First-principles data

Formula, Space group, System, Theory, Result
MgSnPAs, R3m, -, DFT-PBEsol, ΔH_f -0.25 eV/atom
CaSr3S4, P4/mmm, "(100) plane strained biaxially by +3%, remaining dimensions unchanged", hybrid DFT (HSE06), calculated energy band gap 3.48 eV
Si5C3, I-42m, +1.5% [001] uniaxial strain, SevenNet-l3i5 (machine-learned potential), V/N 12.8 Å^3/atom
Ba2Y2LiAg3, I4mm, -, HISS, V/N 29.9 Å^3/atom